Calculated properties

When ordered Ge0.625Si0.375 (space group Amm2) is calculated with HSE06, the E_f is 0.01 eV/atom.
When In2SnS (space group I-42d) is calculated with PET-OMat-S (machine-learned potential), the E_f is -0.20 eV/atom.
When ZrSn2S5Se (space group P3m1) is calculated with RPA@r2SCAN (remark: doubtful: it includes the strain energy of another functional's geometry), the E_f is -0.94 eV/atom.
When MgCd2Sn2Se5 (space group R3m) is calculated with PET-OMat-S (machine-learned potential), the E_f is -0.60 eV/atom.
When ZrTa3Ge2 (space group Fmm2) is calculated with SOGGA, the E_f is -0.49 eV/atom.
When NaAgN2O6 (space group R-3) is calculated with PBEsol+D3(BJ), the E_f is -0.78 eV/atom.
When Ti6Al3CN2 (space group Cm) is calculated with MACE-MPA-0 (machine-learned potential), the E_f is -1.04 eV/atom.
When Fr2K4I4BrCl (space group Cm) is calculated with TM, the E_f is -1.76 eV/atom.